DFT results

[r²SCAN] Pr2CoC [Cmcm, #63]: atomic volume = 21.6 A^3/atom
[HSE] Ag2ZrTeO6 [R3, #146]: computed smallest direct band-gap energy E_g,dir = 2.47 eV, computed E_g^SOC = 2.38 eV
[PBEsol+DMFT at 600 K with a fixed double counting] B2 MnZn [Pm-3m, #221]: magnetic-ion character at the poorer band edge in DMFT, set to 0 if gapless or if a wide band determines the gap = 0.00 %, average long-lived magnetic moment of the Mn atoms from DMFT = 3.20 Bohr magnetons
[r²SCAN] LiY2TlO(101) surface [P4/mmm, #123]: surface energy σ = 1.26 J/m^2